Calculated properties

hexagonal Ta2WNbP4 (P-6m2) by DFT-PBEsol → lowest optical-branch frequency at the BZ center (negative for an imaginary mode) 104.5 cm⁻¹, phonon-limited basal-plane resistivity at 300 K 24.03 μΩ cm, ρc (phonon-limited, 300 K) 21.22 μΩ cm, λep 0.222, electron mean free path at 300 K 11.35 nm